| formula | symmetry | case | theory | result |
|---|---|---|---|---|
| CdCs$_4$AsP | R3m, no. 160 | zinc atom occupying a cadmium lattice site (Zn$_{\mathrm{Cd}}$), 1 in 4 | PET-OMat-S (machine-learned potential) | energy of substitution -0.25 eV |
| SnNbBa$_2$O$_6$ | P4/mmm, no. 123 | neutral barium vacancy (V$_{\mathrm{Ba}}$), 30-atom cell, from the pure elements | DFT-PBE | formation energy 2.77 eV |
| PbAg(110) | Pm$\bar{3}$m, no. 221 | 7.8 Å film | WC | calculated E$_g$ 0.00 eV |
| Mo$_2$CuLi$_2$O$_8$ | P$\bar{1}$, no. 2 | - | DFT-PBE | polycrystalline longitudinal sound velocity 4.705 km s⁻¹; transverse sound velocity v$_t$ of the polycrystalline aggregate 2.816 km s⁻¹; Debye temperature (elastic) 411.8 K |